[r²SCAN] Fe2Ni3Pt3 [Pmmm]: unscreened plasma frequency = 5.48 eV, rms Fermi velocity ⟨v_F²⟩^(1/2) = 5.18 ×10⁵ m/s, ρ0λ product = 11.4 ×10⁻¹⁶ Ω m², smallest principal plasma frequency = 5.37 eV, largest intraband plasma frequency = 5.66 eV, ρλ product along the best axis = 10.7 ×10⁻¹⁶ Ω m²
[r²SCAN] SrCo12B6 [R-3m]: unscreened plasma frequency = 2.57 eV, rms Fermi velocity ⟨v_F²⟩^(1/2) = 2.49 ×10⁵ m/s, ρ0λ product = 22.6 ×10⁻¹⁶ Ω m², smallest principal plasma frequency = 2.04 eV, largest intraband plasma frequency = 2.80 eV, ρλ product along the best axis = 20.0 ×10⁻¹⁶ Ω m²
[r²SCAN] FePt4Ag [P4/mmm]: unscreened plasma frequency = 6.81 eV, rms Fermi velocity ⟨v_F²⟩^(1/2) = 6.81 ×10⁵ m/s, ρ0λ product = 7.84 ×10⁻¹⁶ Ω m², smallest principal plasma frequency = 4.12 eV, largest intraband plasma frequency = 7.82 eV, ρλ product along the best axis = 5.90 ×10⁻¹⁶ Ω m²
[r²SCAN] BaPd2As2 [P4/nmm]: unscreened plasma frequency = 4.07 eV, rms Fermi velocity ⟨v_F²⟩^(1/2) = 4.86 ×10⁵ m/s, ρ0λ product = 16.4 ×10⁻¹⁶ Ω m², smallest principal plasma frequency = 1.29 eV, largest intraband plasma frequency = 4.91 eV, ρλ product along the best axis = 11.4 ×10⁻¹⁶ Ω m²
[r²SCAN] Ti3Pd3Au2 [P4/mmm]: unscreened plasma frequency = 2.85 eV, rms Fermi velocity ⟨v_F²⟩^(1/2) = 2.66 ×10⁵ m/s, ρ0λ product = 17.4 ×10⁻¹⁶ Ω m², smallest principal plasma frequency = 1.71 eV, largest intraband plasma frequency = 3.27 eV, ρλ product along the best axis = 13.0 ×10⁻¹⁶ Ω m²
[r²SCAN] Ga5Sn4 [I4/mmm]: unscreened plasma frequency = 10.00 eV, rms Fermi velocity ⟨v_F²⟩^(1/2) = 14.4 ×10⁵ m/s, ρ0λ product = 7.39 ×10⁻¹⁶ Ω m², smallest principal plasma frequency = 9.97 eV, largest intraband plasma frequency = 10.06 eV, ρλ product along the best axis = 7.28 ×10⁻¹⁶ Ω m²
[r2SCAN+rVV10] Sr2Pd3Bi4 [Fmmm]: unscreened plasma frequency = 2.93 eV, rms Fermi velocity ⟨v_F²⟩^(1/2) = 4.29 ×10⁵ m/s, ρ0λ product = 25.9 ×10⁻¹⁶ Ω m², smallest principal plasma frequency = 2.68 eV, largest intraband plasma frequency = 3.24 eV, ρλ product along the best axis = 22.0 ×10⁻¹⁶ Ω m²
[r2SCAN+rVV10] AgTe2Se [I4mm]: unscreened plasma frequency = 5.52 eV, rms Fermi velocity ⟨v_F²⟩^(1/2) = 10.8 ×10⁵ m/s, ρ0λ product = 19.8 ×10⁻¹⁶ Ω m², smallest principal plasma frequency = 2.86 eV, largest intraband plasma frequency = 6.45 eV, ρλ product along the best axis = 15.9 ×10⁻¹⁶ Ω m²
[r²SCAN] SrMgIn [C2/m]: unscreened plasma frequency = 3.37 eV, rms Fermi velocity ⟨v_F²⟩^(1/2) = 4.96 ×10⁵ m/s, ρ0λ product = 23.2 ×10⁻¹⁶ Ω m², smallest principal plasma frequency = 2.63 eV, largest intraband plasma frequency = 3.74 eV, ρλ product along the best axis = 19.2 ×10⁻¹⁶ Ω m²
[r²SCAN] Hf6PtAs2 [P-62m]: unscreened plasma frequency = 3.58 eV, rms Fermi velocity ⟨v_F²⟩^(1/2) = 4.22 ×10⁵ m/s, ρ0λ product = 16.4 ×10⁻¹⁶ Ω m², smallest principal plasma frequency = 2.03 eV, largest intraband plasma frequency = 5.49 eV, ρλ product along the best axis = 6.99 ×10⁻¹⁶ Ω m²
[r²SCAN] Mg2ZrZn [Pmmm]: unscreened plasma frequency = 3.81 eV, rms Fermi velocity ⟨v_F²⟩^(1/2) = 4.94 ×10⁵ m/s, ρ0λ product = 17.8 ×10⁻¹⁶ Ω m², smallest principal plasma frequency = 2.90 eV, largest intraband plasma frequency = 4.89 eV, ρλ product along the best axis = 10.9 ×10⁻¹⁶ Ω m²
[r²SCAN] Sc2IrPd3Ge4 [P-4m2]: unscreened plasma frequency = 4.04 eV, rms Fermi velocity ⟨v_F²⟩^(1/2) = 4.57 ×10⁵ m/s, ρ0λ product = 15.4 ×10⁻¹⁶ Ω m², smallest principal plasma frequency = 3.85 eV, largest intraband plasma frequency = 4.13 eV, ρλ product along the best axis = 15.2 ×10⁻¹⁶ Ω m²
[r²SCAN] Ba2MgPd4Sb3 [P-4m2]: unscreened plasma frequency = 3.68 eV, rms Fermi velocity ⟨v_F²⟩^(1/2) = 5.06 ×10⁵ m/s, ρ0λ product = 20.4 ×10⁻¹⁶ Ω m², smallest principal plasma frequency = 2.22 eV, largest intraband plasma frequency = 4.22 eV, ρλ product along the best axis = 15.6 ×10⁻¹⁶ Ω m²
[r2SCAN+U] Ni2CrSnO6 [R3]: unscreened plasma frequency = 1.17 eV, rms Fermi velocity ⟨v_F²⟩^(1/2) = 1.30 ×10⁵ m/s, ρ0λ product = 49.8 ×10⁻¹⁶ Ω m², smallest principal plasma frequency = 1.16 eV, largest intraband plasma frequency = 1.20 eV, ρλ product along the best axis = 45.6 ×10⁻¹⁶ Ω m²
[r²SCAN] Hf2RuB2 [P4/mbm]: unscreened plasma frequency = 3.01 eV, rms Fermi velocity ⟨v_F²⟩^(1/2) = 4.00 ×10⁵ m/s, ρ0λ product = 24.8 ×10⁻¹⁶ Ω m², smallest principal plasma frequency = 2.19 eV, largest intraband plasma frequency = 4.19 eV, ρλ product along the best axis = 14.7 ×10⁻¹⁶ Ω m²
[r²SCAN] YZr4S8 [R-3m]: unscreened plasma frequency = 3.38 eV, rms Fermi velocity ⟨v_F²⟩^(1/2) = 5.71 ×10⁵ m/s, ρ0λ product = 25.3 ×10⁻¹⁶ Ω m², smallest principal plasma frequency = 1.91 eV, largest intraband plasma frequency = 3.91 eV, ρλ product along the best axis = 18.8 ×10⁻¹⁶ Ω m²